We ran r2SCAN+U+rVV10 on double perovskite Ca2ScTaO6 and found that its net magnetic moment μ is 0.00 μB per atom.